Computed values

Cd$_3$In$_2$GaP$_3$Se$_3$ in Cm, at 3 GPa by DFT-PBEsol → wavenumber of the lowest-lying optical phonon at the Brillouin zone centre (negative if imaginary) 37.71 cm⁻¹
RuPtP in F$\bar{4}$3m by DFT (LDA) → calculated VBM–CBM gap 0.0 eV
Ti$_3$In in I4/mmm, +1% uniaxial strain along [001] by DFT (LDA) → wavenumber of the lowest-lying optical phonon at the Brillouin zone centre (negative if imaginary) 130.3 cm⁻¹
C$_5$N$_4$ in R3c by r2SCAN50 → calculated VBM–CBM gap 10.6 eV
InGa$_2$AlSb$_2$As$_2$ in Cm, -2% uniaxial strain along [001] by hybrid DFT (HSE06) (remark: without LO-TO splitting) → highest Γ-point phonon frequency 348 cm⁻¹
HfTiFe$_4$ in F$\bar{4}$3m by DFT-PBEsol (remark: doubtful) → electronic density of states near the Fermi level (within about 0.2 eV) 1.018 states/eV per atom, spin polarization P close to the Fermi level -9.39 %, modulus of rigidity (Hill average) 82.86 GPa, Young's modulus (Voigt–Reuss–Hill average) 216.0 GPa, C$_{11}$ 266.9 GPa, C$_{12}$ 141.0 GPa
wurtzite zinc(II) sulfide, +2.25% shear strain between [0001] and [11-20] by Stillinger-Weber (force field) → strain energy 0.646 meV per atom, tangential stress 0.469 GPa
YGaOSe$_2$ in P4/nmm by hybrid DFT (HSE06) → calculated direct gap E$_g$,dir 1.789 eV
MgAgCl$_3$ in R$\bar{3}$ by DFT (r2SCAN) (remark: doubtful) → hole eff. mass (directional harmonic avg.) 2.367 m_0
VNO in I41md by optB88-vdW → wavenumber of the lowest-lying optical phonon at the Brillouin zone centre (negative if imaginary) -245.6 cm⁻¹
Na$_3$Tl$_2$Br$_5$ in C2/m by DFT-PBEsol → hole eff. mass (directional harmonic avg.) 0.974 m_0
NaHgInBr$_6$ in P312 by PET-OMat-S+D3(BJ) (machine-learned potential) → volume per atom 30 Å³/atom
BaPbC4N4S4 in C2 by SevenNet-l3i5 (machine-learned potential) → wavenumber of the lowest-lying optical phonon at the Brillouin zone centre (negative if imaginary) 29.96 cm⁻¹
RbClF in I4/mmm by HSE03 → calculated VBM–CBM gap 4.5 eV
CuZnAs in Cmcm by rVV10 → electronic density of states near the Fermi level (within about 0.2 eV) 0.356 states/eV per atom
Ba5OSe4 in Immm by hybrid DFT (HSE06) → calculated VBM–CBM gap 2.7 eV